Calculated properties

1. Cu$_2$HgS$_2$Se$_2$Sn (space group C2): PET-OMAD-S (machine-learned potential) volume 22.4 Å³/atom
2. BaOsF6 (space group R-3m): r2SCAN meta-GGA energy of formation -2.82 eV/atom
3. PdRhV$_6$ (space group Pm$\bar{3}$): HSE06 hybrid DFT volume 13.3 Å³/atom
4. Nb$_4$V$_9$ (space group R$\bar{3}$m): DFT (PBEsol) lowest optical phonon at the zone centre (negative if imaginary) 77.18 cm⁻¹
5. BeCdSeTe (space group R3m): r²SCAN+rVV10 calculated band gap 0.89 eV
6. Ge$_2$PbS$_3$ (space group P2$_1$/m), keeping the PbGe$_2$Se$_3$ lattice: HSE06 hybrid DFT calculated band gap 0.84 eV
7. full-Heusler ZrCo2Ga (space group Fm-3m), -2% biaxial strain in the (001) plane: r2SCAN meta-GGA net moment 0.26 μB/atom
8. CdF$_6$Mo (space group R$\bar{3}$), -0.8% equibiaxial strain in (0001): HSE06 hybrid DFT (remark: doubtful: it relaxed to a cell whose proportions differ from the given one's by over 8%) calculated band gap 2.32 eV
9. Co$_3$Ge$_2$ (space group P4/mmm): SevenNet-0 (machine-learned potential) volume 12.0 Å³/atom
10. vacancy-ordered double perovskite potassium hexachlorostannate(IV) (space group Fm$\bar{3}$m), +2% biaxial (001) strain at constant perpendicular cell length: HSE06@PBE calculated band gap 3.82 eV
11. NbSi$_4$Ti$_2$V (space group Pmmm), -3% equibiaxial strain in (010): PET-OMat-S (machine-learned potential) volume 14.2 Å³/atom
12. Ge$_2$Nb$_2$W (space group P4/mbm): DFT (PBEsol) density of states within about 0.2 eV of the Fermi level 0.601 states/eV per atom, shear modulus (Hill average) 105.2 GPa, Young's modulus (Hill average) 270.5 GPa, elastic constant C11 343.5 GPa, elastic constant C12 164.4 GPa, elastic constant C13 152.8 GPa